First-principles data

Crystal; System; Method; Remark; Result
the reaction CH3N* → CH2N* + H* on Si-terminated hexagonal MoSi2(10-11); -; optB88-vdW//rev-vdW-DF2; not checked against measurements; energy of reaction with all species adsorbed separately 0.28 eV
the reaction cyclo[CCCH2CHCHCHCH2CH]* → cyclo[CCCH2CHCHCCH2CH]* + H* on Rh(111); -; optB88-vdW//rev-vdW-DF2; not checked against measurements; energy of reaction with all species adsorbed separately 0.08 eV
AlN(0001) with three NH2 and one NH3 per four surface Al atoms; reaction Ru(chd)(CO)3 → Ru(chd)(CO)2* + CO (Ru(chd)(CO)3 = tricarbonyl(1,3-cyclohexadiene)ruthenium), 1.00 nm² cell; r2SCAN+rVV10; "not checked against measurements; the polar slab has an unscreened field"; "energy of the adsorbed products relative to the separated reactants 1.48 eV; overall energy change of reaction from isolated reactants to isolated products 1.70 eV; by-product desorption energy 0.22 eV"
NH2(ads) → NH(ads) + H(ads) on Al-terminated θ-phase CuAl2(001); -; optB88-vdW//rev-vdW-DF2; not checked against measurements; energy of reaction with all species adsorbed separately -0.30 eV
surface reaction AlH(CH3)2(ads) + CoCl2(ads) → AlH(CH3)2Cl(ads) + CoCl(ads) on Al/Co-terminated CoAl(110); -; RPBE//rev-vdW-DF2; "this method puts whole depositions too far uphill; the program warned about an electronic state"; energy of reaction with all species adsorbed separately -0.31 eV
the reaction CH3NCH* → CH3N* + CH* on Al/Sc-terminated Al3Sc(111); -; r2SCAN+rVV10//rev-vdW-DF2; not checked against measurements; energy of reaction with all species adsorbed separately -0.79 eV
the reaction MoOCl* → MoO* + Cl* on Mo(111); -; optB88-vdW//rev-vdW-DF2; this method puts whole depositions too far uphill; energy of reaction with all species adsorbed separately 0.07 eV
reaction N2* → 2 N* on Si-terminated ZrSi2(021) (axes c < a < b); -; optB88-vdW//rev-vdW-DF2; not checked against measurements; energy of reaction with all species adsorbed separately -2.15 eV
a-Ta2O5 (4.7 OH/nm²); "reaction [C2H5O]* + MoO2Cl2 → Cl* + [C2H5O]MoO2Cl at a full inhibitor layer of ethanol (bound by EtOH + OH* → C2H5O* + H2O; 4.7 per nm²), 1.27 nm² cell"; optB88-vdW//r2SCAN+rVV10; "not checked against measurements; one patch of a glass that a learned potential made; the slab has a lower form"; overall energy change of reaction from isolated reactants to isolated products 0.16 eV
cleavage of cyclo[CH(SiI3)CHCHCHCH]* into C5H5* and SiI3* on the Si-terminated (021) facet of C49-phase TiSi2 (cell edges a < c < b); -; rev-vdW-DF2; "not checked against measurements; the surface itself rearranges; an adsorbate has partly split"; energy of reaction with all species adsorbed separately -0.53 eV
CH3C(CH3)NH(ads) → CH3C(CH3)N(ads) + H(ads) on Si-terminated TaSi2(10-12); -; optB88-vdW//rev-vdW-DF2; not checked against measurements; energy of reaction with all species adsorbed separately -0.29 eV
methyl-terminated amorphous SiO2 with residual OH (2.8 Si-CH3 and 1.4 OH per nm²), a model of SiOCH; "reaction O-H* + RuCpEt(CO)2 → O-Ru(C5H5)(CO)2* + C2H6 (RuCpEt(CO)2 = dicarbonyl(cyclopentadienyl)(ethyl)ruthenium) at a full inhibitor layer of bis(dimethylamino)dimethylsilane (bound by SiMe2(NMe2)2 + H* → SiC4H12N* + C2H7N; 0.7 per nm²), 1.45 nm² cell"; HSE06-D3(BJ)//r2SCAN+rVV10; "not checked against measurements; one patch of a glass that a learned potential made; the separated products may be too high; the slab may have a lower form"; overall energy change of reaction from isolated reactants to isolated products 0.08 eV
the reaction CH3CH2CHC* → CH3CHCHC* + H* on Ni/Si-terminated NiSi(111); -; RPBE//rev-vdW-DF2; not checked against measurements; energy of reaction with all species adsorbed separately 0.19 eV
CH2NCH2(ads) → CH2N(ads) + CH2(ads) on PtSi(011) with Si termination, axes b < a < c; -; RPBE//rev-vdW-DF2; not checked against measurements; energy of reaction with all species adsorbed separately 0.04 eV
otherwise hydrogen-terminated Si(001) 2x1 surface; "reaction Ge2H6(g) → GeH3* + GeH3* (dissociative adsorption; GeH3 goes to the Si atom and GeH3 to the C atom) at the two atoms of one dimer (bare Si and bare C), 2.36 nm² cell"; HSE06-D3(BJ)//r2SCAN+rVV10; "not checked against measurements; other bonds change too; the product isn't quite the equation's"; product energy referenced to the separated reactants -1.27 eV
Al(CH3)2Cl + TiI4 → Al(CH3)2ClI + TiI3 reaction with all species adsorbed on Al-terminated Al3Ti(110); -; rev-vdW-DF2; "this method puts whole depositions too far uphill; an adsorbate has partly split"; energy of reaction with all species adsorbed separately -0.07 eV
reaction Mo(CH3NCH2)(N(CH3)2)* → Mo(N(CH3)2)* + CH3NCH2* on Mo/N-terminated β-Mo2N(001); -; r2SCAN+rVV10//rev-vdW-DF2; this method puts whole depositions too far uphill; energy of reaction with all species adsorbed separately 0.68 eV
a-Si2N2O; reaction Si-N + H2O → Si-OH + H-N of one molecule with one Si-N bond, at one 1.79 Å bond picked for a low transition state, with the attacked Si bonded to 4 N, and the leaving N to 3 Si at angles of 93° and 156° to the bond; PBE0-D3(BJ) on r2SCAN+rVV10 geometries; "the same calculation in r2SCAN+rVV10 missed its lab check on reaction energies; a learned potential made the glass"; reaction energy relative to the gas-phase molecule and the pristine glass (negative = exothermic) -1.19 eV
bare Ru(0001); "reaction Ru(EtCp)2 → C14H17Ru* + H* (by C-H scission; Ru(EtCp)2 = bis(ethylcyclopentadienyl)ruthenium) at a full inhibitor layer of ethanethiol (bound by EtSH → C2H5S* + ½ H2; 6.3 per nm²), less one molecule per cell,, 1.57 nm² cell"; optB88-vdW//r2SCAN+rVV10; not checked against measurements; energy of the adsorbed products relative to the separated reactants 0.11 eV
reaction CF3C(O)2CHC(CF3)O* → hfac* + O* on Ir(111); hfac: hexafluoroacetylacetonate; RPBE//rev-vdW-DF2; not checked against measurements; energy of reaction with all species adsorbed separately 0.21 eV
*Co(CO)(NO) → *Co(NO) + *CO on the Si-terminated (111) facet of CoSi2; -; rev-vdW-DF2; this method puts whole depositions too far uphill; energy of reaction with all species adsorbed separately -0.69 eV
a-HfO2 (6.7 OH/nm²); "reaction O-H* + Hf(NMe2)4 → O-Hf(NMe2)3* + HNMe2 (Hf(NMe2)4 = tetrakis(dimethylamido)hafnium) at a full inhibitor layer of hexanethiol (bound by HexSH + OH* → C6H13S* + H2O; 4.2 per nm²), less one molecule per cell,, 1.19 nm² cell"; ωB97M-V//r2SCAN+rVV10; "not checked against measurements; one patch of a glass that a learned potential made"; energy of the adsorbed products relative to the separated reactants 0.00 eV
amorphous Si3N4 with surface densities of 4.3 NH2 and 4.3 NH per nm²; "reaction [C2H3O2]* + Hf(MeCp)2Me2 → Me* + [C2H3O2]Hf(MeCp)2Me (Hf(MeCp)2Me2 = dimethylbis(methylcyclopentadienyl)hafnium) at a full inhibitor layer of acetic acid (bound by AcOH + NH2* → C2H3O2* + NH3; 4.3 per nm²), 1.16 nm² cell"; r2SCAN+rVV10; "not checked against measurements; its edge-sharing tetrahedra may be unusually reactive; one patch of a glass that a learned potential made; the slab has a lower form"; "energy of the adsorbed products relative to the separated reactants -1.62 eV; overall energy change of reaction from isolated reactants to isolated products -0.69 eV"
loss of one H atom from adsorbed AlHCl2 to the Cu(111) surface, leaving AlCl2* and H*; -; optB88-vdW//rev-vdW-DF2; this method puts whole depositions too far uphill; energy of reaction with all species adsorbed separately -0.13 eV
otherwise clean Si0.5Ge0.5(001)-2×1, strained to the lattice of Si (−2.0%); reaction Cl* + H* → HCl(g) (recombinative desorption) at the two atoms of one dimer (Si-Cl and Ge-H), 2.36 nm² cell; RPBE//r2SCAN+rVV10; "not checked against measurements; one random arrangement of the alloy"; "net reaction energy to the desorbed, separated products 1.82 eV; reaction energy with products still adsorbed 2.00 eV; product desorption energy -0.17 eV"
CH2NH2(ads) → CH2NH(ads) + H(ads) on Al-terminated RuAl(100); -; rev-vdW-DF2; not checked against measurements; energy of reaction with all species adsorbed separately 0.32 eV
amorphous Si36N22C28H54 (SiCN:H, [H] = 39 at.%); reaction Si-N + H2O → Si-OH + H-N of one molecule with one Si-N bond, mean over 3 typical bonds; r2SCAN on r2SCAN+rVV10 geometries; "the same calculation in r2SCAN+rVV10 missed its lab check on reaction energies; the glass is a bond-switching model; at some sites the attacked bond doesn't fully break"; reaction energy relative to the gas-phase molecule and the pristine glass (negative = exothermic) 0.75 eV
TiN(111), with a full layer of O in the places of the next N, and H on one O in three, carrying the product of O-H* + MoCl5 → O-MoCl4* + HCl; reaction MoCl4* + H2 → MoHCl3* + HCl, 0.93 nm² cell; rev-vdW-DF2//r2SCAN+rVV10; "not checked against measurements; the precursor's own reaction is doubtful"; overall energy change of reaction from isolated reactants to isolated products 1.09 eV
native oxide of Co metal (wurtzite CoO(0001) model, 5.7 bridging OH groups per nm²); "reaction Mo(NMe2)4 → Mo(NMe2)3* + NMe2* (with further changes of bonds; Mo(NMe2)4 = tetrakis(dimethylamido)molybdenum), 1.40 nm² cell"; HSE06-D3(BJ)//r2SCAN+rVV10; "not checked against measurements; other bonds change too"; energy of the adsorbed products relative to the separated reactants -1.47 eV
the reaction SiCl* → Cl* + Si* on Co(0001); -; r2SCAN+rVV10//rev-vdW-DF2; not checked against measurements; energy of reaction with all species adsorbed separately -0.19 eV
the reaction Al(N(CH3)2)(CH3)* → Al(CH3)* + N(CH3)2* on W(110); -; optB88-vdW//rev-vdW-DF2; this method puts whole depositions too far uphill; energy of reaction with all species adsorbed separately -0.17 eV
otherwise uncovered germanium (001) surface with 2×1 periodicity; "reaction PH2* → PH* + H* (decomposition of an adsorbed fragment; the group's H moves to a surface Ge atom that is three or more bonds from its site, and its P atom bonds to a surface Sn atom that is bonded to its site) at the two atoms of one dimer (Ge-PH2 and Sn-H), 2.56 nm² cell"; RPBE//r2SCAN+rVV10; not checked against measurements; E_rxn 0.19 eV